When the (110) surface plane of half-Heusler NiTiSb (12.5-Å-thick slab) is calculated with MACE-MPA-0 (machine-learned potential), the E_surf is 1.3 J/m². We ran r²SCAN on a bismuth atom occupying a selenium lattice site in tetragonal In2Ba3O5Se (P4/mmm, #123) (sublattice concentration 1/4) and found that its unit cell dimension a is 4.240 angstrom, its length of lattice vector c is 11.83 angstrom, its average distance from the dopant site to its 22 nearest neighbors is 3.925 angstrom and its per-atom volume change ΔV/V0 is 1.830 %. When cubic SrBa2SeO6 (Fm-3m, #225) is calculated with PET-OMat-S+D3(BJ) (machine-learned potential), the V/N is 15 Å^3/atom. We ran MS0 on monoclinic Ag2Ca4Sr (P21/m, #11) and found that its density of states within about 0.4 eV of the Fermi energy is 0.792 states/eV per atom. When a neutral F vacancy (site 1 of 2) in NaNiF3 (Cmcm) (30-atom cell) is calculated with HSEsol (remark: not the ground state; doubtful), the computed width of the largest electronic gap close to EF is 2.393 eV. We ran HSE12s on Au substituting for Rh (site 1 of 3) in La2Rh4Ge3Si (P-4m2) (1 in 16) and found that its density of states within about 0.4 eV of the Fermi energy is 0.493 states/eV per atom. When a titanium atom occupying a germanium lattice site in tetragonal Mg2GeO4 (I41/amd, #141) (sublattice concentration 1/4) is calculated with HSE06, the unit cell dimension a is 5.851 angstrom, the length of lattice vector c is 8.276 angstrom, the average distance from the dopant site to its 4 nearest neighbors is 1.828 angstrom and the per-atom volume change ΔV/V0 is 1.224 %. When orthorhombic VK2Cl3F (Immm, #71) is calculated with PBEsol (remark: not the ground state), the compression modulus is 33 GPa. When the (10-10) surface plane of rhombohedral BiSc2Se (R-3m, #166) (4.6-Å-thick slab) is calculated with HSE06, the computed electronic band gap is 0.0 eV. When a neutral scandium-on-bismuth antisite defect in hexagonal Sc3P2Bi (P63/mmc, #194) (36-atom simulation cell, with respect to the elemental phases) is calculated with OFR2 (remark: doubtful: it includes the strain energy of another functional's geometry), the E_form is 2.5 eV. When a neutral tellurium-on-mercury antisite defect in rhombohedral NiHg2TeO6 (R-3, #148) (simulation box of 40 atoms) is calculated with HSE06 (remark: not the ground state; doubtful), the computed width of the largest electronic gap close to EF is 1.153 eV. When orthorhombic InAl5P2As3Sb (Pmm2, #25) is calculated with r²SCAN, the computed electronic band gap is 1.2 eV. When the (100) surface of Fr2SnI4 (I4/mmm) (9.2 Å film) is calculated with r²SCAN, the E_vac − E_CBM is 3.4 eV. When a bromine atom occupying a selenium lattice site (next to 1 Cu and 3 Mn) in monoclinic MnCuNaSe2 (Cm, #8) (sublattice concentration 1/12) is calculated with r²SCAN, the unit cell dimension a is 7.029 angstrom, the unit cell dimension b is 4.097 angstrom, the length of lattice vector c is 7.315 angstrom and the per-atom volume change ΔV/V0 is 1.464 %. We ran LDA on ZrMn6GaGe5 (P-6m2) and found that its density of states within about 0.4 eV of the Fermi energy is 0.577 states/eV per atom, its degree of spin polarisation around EF is 13.51 % and its largest local spin magnetic moment μ_spin is 2.273 Bohr magnetons. When monoclinic Co4Hf6SiGe5 (Cm, #8) is calculated with PBEsol, the density of states within about 0.4 eV of the Fermi energy is 0.644 states/eV per atom and the formation energy referenced to the Cmcm phases of Hf3Co2Si3 and Hf3Co2Ge3 is -9.606 meV atom⁻¹. When the (010) surface plane of monoclinic MgSbSe2I (C2/m, #12) (4.0-Å-thick slab) is calculated with PBEsol, the E_vac − E_CBM is 3.9 eV. We ran HSE06 on orthorhombic Co2USi2 (Fmmm, #69) and found that its density of states within about 0.4 eV of the Fermi energy is 0.355 states/eV per atom and its largest local spin magnetic moment μ_spin is 1.954 Bohr magnetons. When the (11-20) surface plane of hexagonal ZnKSb (P-6m2, #187) (6.7-Å-thick slab) is calculated with r²SCAN, the computed electronic band gap is 1.0 eV. We ran N12-SX on the (010) surface plane of monoclinic Si (P21/m, #11) (hydrogen-terminated film, 7.7 Å thick) and found that its ionization potential (IP) is 5.5 eV. When the (001) surface of Sr5Ca2 (C2/m) (9.1 Å film) is calculated with r²SCAN, the electron work function is 2.5 eV. We ran PBEsol on a neutral O vacancy (next to 2 In) in Ba2InO3Br (P4/nmm) (28-atom cell, from the pure elements) and found that its E_form is 3.9 eV. We ran PBEsol on monoclinic Ni2La2O5 (C2/c, #15) and found that its magnetic moment per atom is 0.2 μB per atom. We ran PBEsol on a (100) film of Ce2Pd2Cd (about 12 Å thick) and found that its density of states within about 0.2 eV of the Fermi energy is 3.038 states/eV per atom, its degree of spin polarisation around EF is 61.40 % and its largest local spin magnetic moment μ_spin is 0.967 Bohr magnetons.